Crystal	Case	Theory	Remark	IP − IP_bare (each from the bulk valence band edge and averaged over both faces) [eV]
a free-standing (-101) film of 8 cation layers cut from monoclinic (P21/c) ZrO2	with 1 HCl taken up on each face per 35 Å² cell	one-shot HSE06 on r²SCAN+rVV10 orbitals and geometries	not checked against measurements; sensitive to the arrangement of H	1.47
freestanding (110)-oriented rutile TiO$_{2}$ (P42/mnm) film 4 cation layers thick	(2×1) surface cell of 38 Å², 2 NH$_{3}$ adsorbed per side	one-shot HSE06 on r²SCAN+rVV10 orbitals and geometries	not checked against measurements; sensitive to the arrangement of H	-2.96
a free-standing (101) film of 8 cation layers cut from polar orthorhombic (Pca21) HfO2	polar axis c, with 5 H2O taken up on each face per 36 Å² cell	one-shot HSE06 on r²SCAN+rVV10 orbitals and geometries	not checked against measurements; it may have no barrier to the lower form; some molecules are loosely bound and turn easily; sensitive to the arrangement of H; only metastable	0.62
free-standing β-Ga$_{2}$O$_{3}$ (001) slab (C2/m phase) with 6 cation layers	indexed on a 12.2 × 3.0 × 5.8 Å cell, 2×1 cell, with 2 × (O replaced by NH) on each face per 37 Å² cell	one-shot HSE06 on r²SCAN+rVV10 orbitals and geometries	not checked against measurements; sensitive to the arrangement of H	-2.32
a free-standing (100) film of 6 cation layers cut from θ (C2/m) Al2O3	indexed on a 11.8 × 2.9 × 5.6 Å cell, 2×1 cell, with 2 × (O replaced by NH) on each face per 33 Å² cell	one-shot HSE06 on r²SCAN+rVV10 orbitals and geometries	not checked against measurements; sensitive to the arrangement of H	-1.23
isolated slab with 2 metal-atom layers built from bulk P42/nmc Hf$_{0.5}$Zr$_{0.5}$O$_{2}$ in the (110) orientation	Miller indices referred to a 3.6 × 3.6 × 5.2 Å cell, alternating Hf and Zr planes, 2 H$_{2}$O adsorbed per 26 Å² cell on each surface	one-shot HSE06 on r²SCAN+rVV10 orbitals and geometries	not checked against measurements; the bare film was held to its symmetry; sensitive to the arrangement of H	-2.84
(10$\bar{1}$0)-cut slab of B4 (wurtzite, P63mc) GaN with 6 cationic layers and vacuum on both sides	(2×1) surface cell of 33 Å², 1 NH$_{3}$ adsorbed per side	one-shot HSE06 on r²SCAN+rVV10 orbitals and geometries	not checked against measurements; sensitive to the arrangement of H	-0.66